{"compound": "perovskite KTaO3 with 4 Nb for Ta in 8 formula units", "system": "one quasi-random cell, stress-free, space group Cc", "method": "r2SCAN+rVV10", "remark": "not checked against measurements", "maximum O displacement from the ideal position [angstrom]": 0.01}
{"compound": "perovskite BaZrO3 with 2 Y for Zr and 1 O vacancy in 8 formula units", "system": "lowest arrangement found, stress-free, space group Pmm2", "method": "r2SCAN+rVV10", "remark": "not checked against measurements", "maximum O displacement from the ideal position [angstrom]": 0.45}
{"compound": "perovskite BaTiO3 with 1 La for Ba and 1 N for O in 8 formula units", "system": "lowest arrangement found, stress-free, space group Cm", "method": "r2SCAN+rVV10", "remark": "not checked against measurements", "maximum O displacement from the ideal position [angstrom]": 0.10, "maximum N displacement from the ideal position [angstrom]": 0.09}
{"compound": "perovskite BaZrO₃ with 2 Al substituting for Zr and 1 O vacancy per 8 formula units", "system": "lowest-energy configuration found, zero stress, space group Amm2", "method": "r2SCAN+rVV10", "remark": "not checked against measurements; its symmetry isn't settled", "maximum O displacement from the ideal position [angstrom]": 0.15}